First-principles data

We ran HSE06 on Ru₂Pt₂NiAl₅ (110) (P4/mmm, tetragonal) (film 4.3 angstroms in thickness) (remark: doubtful: it includes the strain energy of another functional's geometry) and found that its surface energy is 1.97 J/m². We ran r²SCAN on the (100) surface of Sr2CoOsO6 (I4/m) (11.0 Å film) (remark: doubtful) and found that its surface energy is 1.08 J/m². When the (110) surface of MgMn2Rh3 (P4/mmm) (8.5 Å film) is calculated with r2SCAN+rVV10 (remark: doubtful: it includes the strain energy of another functional's geometry), the surface energy is 2.17 J/m². When La₈AuZn₂ (110) (C2/m, monoclinic) (film 10.0 angstroms in thickness) is calculated with r²SCAN, the surface energy is 0.87 J/m². When the (001) surface of RhTaO4 (P2/c) (5.1 Å film) is calculated with HSE06, the surface energy is 1.55 J/m². When Ti₄Ru (11-20) (R-3m, rhombohedral) (film 8.8 angstroms in thickness) is calculated with vdW-DF-cx (remark: doubtful: it includes the strain energy of another functional's geometry), the surface energy is 2.35 J/m². When LaNiCu₂ (11-20) (R3m, rhombohedral) (film 8.2 angstroms in thickness) is calculated with optB86b-vdW (remark: doubtful: it includes the strain energy of another functional's geometry), the surface energy is 1.47 J/m². When the (100) surface of YCo2Si2 (I4/mmm) (3.8 Å film) is calculated with MACE-MPA-0 (machine-learned potential), the surface energy is 1.89 J/m². We ran PBEsol on the (010) surface of Fe4Co (Fmmm) (4.0 Å film) and found that its surface energy is 2.76 J/m². When SrNiTeO₆ (11-20) (P312, trigonal) (film 10.0 angstroms in thickness) is calculated with HSE06 (remark: doubtful: the cells may be in different spin or electronic states, so their differences needn't come from the stated change), the surface energy is 1.36 J/m². When the (10-10) surface of Cd3S2Se (P63mc) (7.3 Å film) is calculated with r²SCAN, the surface energy is 0.36 J/m². When Pb₄SnSe₂Te₃ (010) (Imm2, orthorhombic) (film 12.6 angstroms in thickness) is calculated with r²SCAN, the surface energy is 0.13 J/m². We ran HSE06 on MoAl₂ (001) (Cmcm, orthorhombic) (film 9.2 angstroms in thickness) (remark: doubtful: it includes the strain energy of another functional's geometry) and found that its surface energy is 2.50 J/m². We ran HSE06 on BeZnTe₂ (11-20) (P3m1, trigonal) (film 8.2 angstroms in thickness) and found that its surface energy is 0.24 J/m². We ran Stillinger-Weber (force field) on the (11-20) surface of CdZn4Se4Te (R3m) (8.2 Å film) and found that its surface energy is 0.77 J/m². We ran PBEsol on Ca₂Fe₂Ge₂N (010) (C2/m, monoclinic) (film 5.9 angstroms in thickness) and found that its surface energy is 1.67 J/m². When the (100) surface of Pb4SSe3 (P21/m) (8.6 Å film) is calculated with r²SCAN, the surface energy is 0.28 J/m². When ordered Zr₀.₅Ti₀.₅As (11-20) (R3m, rhombohedral) (film 5.5 angstroms in thickness) is calculated with PET-OMat-S (machine-learned potential), the surface energy is 1.26 J/m². When HfZr₂CN₂ (110) (I4/mmm, tetragonal) (film 4.6 angstroms in thickness) is calculated with r²SCAN, the surface energy is 1.77 J/m². When Sc₂HfGa (110) (P4/mmm, tetragonal) (film 9.0 angstroms in thickness) is calculated with r2SCAN+SOC, the surface energy is 1.39 J/m². When the (100) surface of LaSnSe (P4/nmm) (16.7 Å film) is calculated with BEEF-vdW (remark: doubtful: it includes the strain energy of another functional's geometry), the surface energy is 0.86 J/m². When Ti₄C₂GeSn (11-20) (P-6m2, hexagonal) (film 7.8 angstroms in thickness) is calculated with vdW-DF (remark: doubtful: it includes the strain energy of another functional's geometry), the surface energy is 2.01 J/m². When HfNbCS (11-20) (P-6m2, hexagonal) (film 8.3 angstroms in thickness) is calculated with r²SCAN, the surface energy is 2.26 J/m². When the (110) surface of Sc2SbTe (P4/mmm) (5.8 Å film) is calculated with PBEsol, the surface energy is 0.49 J/m².